Computed values

crystal & system & method & remark & ΔΔE_TS (covered − clean, each vs. gas phase) [eV] \\
\hline
the reaction SiH2Cl2* → SiHCl2* + H* on Si-terminated NbSi2(10-12) precovered with 6.5 Br per nm² & 1.53 nm² cell & RPBE//rev-vdW-DF2 & the surface itself rearranges; the layer rearranges into a higher form than its reference, and a lower one may exist; it binds differently on the clean surface & 2.17 \\